First-principles data

According to PBEsol, randomly distributed As_Rh substitutional defects in rhodium in Fm$\bar{3}$m, No. 225 (12.0 defects per 100 lattice sites) has a shortest As–As distance of 2.81 angstrom, a shortest As–Rh distance of 2.43 angstrom and a shortest Rh–Rh distance of 2.56 angstrom.